Simulation summary

At the HSE level, W3Zn2CdIn6 (space group Fmmm) shows a ΔHf of 0.43 eV atom⁻¹.
At the r²SCAN level, MgZn3Ge2O8 (space group R-3m) shows a calculated energy band gap of 2.43 eV.
According to r²SCAN, tetragonal ScIn2Al (space group P4/mmm, No. 123) (with the lattice vectors of YIn2Al) has a c-axis resistivity–mean free path product of 13.17 10⁻¹⁶ Ω m².
At the PET-OMAD-S (machine-learned potential) level, V5Pd (space group Cmmm) shows a ΔHf of -0.10 eV atom⁻¹.